First-principles data

r2SCAN+rVV10 run on Cl-adsorbed Ge(100) (θ = 9.4 Cl/nm², clean starting surface: p(2×2), buckled dimers), A = 1.28 nm² per surface cell (remark: a rebuilt layer, which a real surface needn't reach; this method missed its lab check on level shifts) finished: E_vac(modified) − E_vac(unmodified), each relative to the potential deep in the slab = 1.46 eV